Task: estimate the PBE0-D3(BJ)/SMD//B3LYP-D4 with no outer waters result for the aqueous conversion of [ZrF(H2O)7]³⁺ (dodecahedral, singlet) to [ZrF(H2O)6]³⁺ (capped octahedral, singlet) (balanced by liquid water) (remark: not checked against measurements).
Answer: standard Gibbs energy change at 25 °C 4.1 kJ/mol

Q: What does LDA give for tetragonal (P42/nmc) Hf0.5Zr0.5O2 with Ti on 18.8% of the cation sites (stress-free, one quasi-random Hf13Zr13Ti6O64 cell) (remark: not checked against measurements; the tetragonal cell is distorted, and is tetragonal only on average)?
A: The calculated band gap (counting any defect levels) is 3.03 eV.